r2SCAN+rVV10 predicts that a surface O atom (bonded to 2 H and Hf; donating an H bond to O; 0.1 Å above the adsorbate-free surface's top heavy atom) beside reacted MeSO3H (split into CH3O3S (on Hf) and H (on O)) on monoclinic HfO2(-111) hydroxylated to 2.3 bridged and 2.3 terminal OH groups/nm² (adsorbed at an areal density of 0.76/nm²) (remark: other products may be lower) has a shortest O–H bond of 0.97 angstrom, a longest O–H bond length of 1.00 angstrom, a length of the O–Hf bond of 2.26 angstrom and a length of the hydrogen bond donated to oxygen, measured between H and the acceptor of 1.69 angstrom.